Simulation summary

1. ordered SrZr$_{0.5}$Ti$_{0.5}$O$_3$ (Fm$\bar{3}$m, no. 225): rigid-ion Morse (force field) compression modulus 173 GPa
2. (010)-oriented silicon(IV) oxide surface (Cc, no. 9), 4.4 Å thick film: HSE06@PBE ionization energy 9.68 eV [experiment: SiO2 (amorphous): ionisation energy = 9.4 eV]
3. Al4AsP3 (P-43m): PET-OMat-S (machine-learned potential) isotropic shear modulus μ (Hill approximation) 44.98 GPa, Hill-averaged Young's modulus 113.4 GPa, highest zone-center phonon frequency of the computed cell 415.5 cm⁻¹, E$_{mix}$ (ref. AlP and AlAs, both F$\bar{4}$3m) 4.954 meV per atom, Voigt-Reuss-Hill Poisson ratio ν$_{VRH}$ 0.260, Vickers hardness predicted by an empirical model 6.792 GPa
4. Ti3PtSi4 (Pm): GGA-PBEsol electronic density of states near the Fermi level (within about 0.4 eV) 0.609 states/eV per atom
5. ordered Zr$_{0.5}$Ti$_{0.5}$NCl (Pmm2, no. 25): LDA calculated E$_{gap}$ 0.96 eV
6. (010)-oriented ordered Hf$_{0.2}$Zr$_{0.8}$N surface (Immm, no. 71), 4.5 Å thick film: vdW-DF (remark: doubtful: it includes the strain energy of another functional's geometry) surface energy γ 1.42 J/m²
7. In3Ga3As5Sb (P3m1), neutral Sb-on-Ga antisite (site 1 of 3), 48-atom cell, from the pure elements: PET-OMat-S (machine-learned potential) energy of formation 1.44 eV
8. (11$\bar{2}$0)-oriented ordered Cd$_{0.5}$Zn$_{0.5}$S$_{0.5}$Se$_{0.5}$ surface (P3m1, no. 156), 4.1 Å thick film: PET-OMat-S (machine-learned potential) surface energy γ 0.16 J/m²
9. SnSi4C5 (P3m1), neutral C vacancy (site 4 of 5), 30-atom cell: PBE+D3(BJ) calculated energy gap between occupied and unoccupied states 0.000 eV
10. (100)-oriented lanthanum copper oxyselenide surface (P4/nmm, no. 129), 6.1 Å thick film: rVV10 calculated direct gap E$_g$,dir 0.862 eV [experiment: bulk LaCuOSe (ZrCuSiAs type, P4/nmm): band gap = 2.8 eV]
11. (11$\bar{2}$0)-oriented Hg$_2$ZnS$_2$Se surface (P3m1, no. 156), 6.2 Å thick film: GGA-PBE surface energy γ 0.17 J/m²
12. ordered HfSn$_{0.5}$Si$_{0.5}$O$_4$ (I$\bar{4}$m2, no. 119), neutral tin-on-hafnium antisite defect (8-fold site), 24-site supercell: r²SCAN calculated widest band gap in the vicinity of the Fermi level 3.022 eV, calculated energy gap between occupied and unoccupied states 3.022 eV